DFT results

We ran r2SCAN meta-GGA on an O atom (neighbours Ga at 1.89 Å (which has 4 O), Zn at 1.95 Å (3 O), Zn at 2.08 Å (4 O), In at 2.20 Å (6 O); 2.5 Å from the defect) at interstitial H (charge 0; as H on metal; nearest metals Zn at 1.7 Å, Zn at 1.9 Å, In at 2.7 Å, Ga at 2.9 Å and Ga at 3.1 Å) in amorphous InGaZnO4 (cooled at 270 K/ps) (remark: a learned potential made the glass; the structure isn't a minimum in HSE06; this form is never the stable one in HSE06) and found that its isotropic ¹⁷O hyperfine coupling is -10.5 MHz, its principal ¹⁷O hyperfine value (smallest in size) is -0.3 MHz, its principal ¹⁷O hyperfine value (middle in size) is -0.4 MHz and its principal ¹⁷O hyperfine value (largest in size) is -30.7 MHz.